Calculations on hexagonal Ga1 Ge1 Sr1 (P6₃/mmc, no. 194) with r²SCAN with the coupling to phonons yield a Sommerfeld coefficient γ in r2SCAN of 4.16 mJ/(mol K²).
With r²SCAN with the coupling to phonons, we obtain for orthorhombic Hf2 Ni2 Si3 (Cmcm, no. 63) a Sommerfeld coefficient γ in r2SCAN of 8.88 mJ/(mol K²).
Calculations on monoclinic Ge3 Ni7 (C2/m, no. 12) with r²SCAN with the coupling to phonons yield a Sommerfeld coefficient γ in r2SCAN of 14.00 mJ/(mol K²).
Calculations on rhombohedral N4 Ti1 Zr3 (R3̄m, no. 166) with r²SCAN with the coupling to phonons yield a Sommerfeld coefficient γ in r2SCAN of 11.92 mJ/(mol K²).
With r²SCAN with the coupling to phonons, we obtain for hexagonal Ba1 Cd4 Y1 (P6/mmm, no. 191) a Sommerfeld coefficient γ in r2SCAN of 14.81 mJ/(mol K²).
With r²SCAN with the coupling to phonons, we obtain for orthorhombic Er2 Ni1 Sn6 (Cmmm, no. 65) a Sommerfeld coefficient γ in r2SCAN of 8.50 mJ/(mol K²).
With r²SCAN with the coupling to phonons, we obtain for orthorhombic Ca1 Cu1 Ga4 (Cmcm, no. 63) a Sommerfeld coefficient γ in r2SCAN of 6.11 mJ/(mol K²).
With r²SCAN with the coupling to phonons, we obtain for monoclinic Ge1 S3 Sc6 (C2/m, no. 12) a Sommerfeld coefficient γ in r2SCAN of 20.28 mJ/(mol K²).
With r²SCAN with the coupling to phonons, we obtain for tetragonal Nb7 O9 Sr1 (P4/mmm, no. 123) a Sommerfeld coefficient γ in r2SCAN of 11.48 mJ/(mol K²).
Calculations on orthorhombic Ba6 Pt2 Rh1 (Pnnm, no. 58) with r²SCAN with the coupling to phonons yield a Sommerfeld coefficient γ in r2SCAN of 14.91 mJ/(mol K²).
With r²SCAN with the coupling to phonons, we obtain for trigonal Bi2 Sc3 Se1 (P3̄m1, no. 164) a Sommerfeld coefficient γ in r2SCAN of 6.46 mJ/(mol K²).
Calculations on orthorhombic Ga3 Pr3 Pt8 (Immm, no. 71) with r²SCAN with the coupling to phonons yield a Sommerfeld coefficient γ in r2SCAN of 33.11 mJ/(mol K²).
With r²SCAN with the coupling to phonons, we obtain for C49 HfSi₂ (Cmcm, no. 63) a Sommerfeld coefficient γ in r2SCAN of 1.90 mJ/(mol K²).
With r²SCAN with the coupling to phonons, we obtain for trigonal N1 O1 Ti6 (P3̄1c, no. 163) a Sommerfeld coefficient γ in r2SCAN of 22.25 mJ/(mol K²).
With r²SCAN with the coupling to phonons, we obtain for tetragonal Ge2 La1 Pd1 Rh1 (P4/nmm, no. 129) a Sommerfeld coefficient γ in r2SCAN of 6.62 mJ/(mol K²).
With r²SCAN with the coupling to phonons, we obtain for tetragonal Ge3 Nd1 Rh1 (I4mm, no. 107) a Sommerfeld coefficient γ in r2SCAN of 5.21 mJ/(mol K²).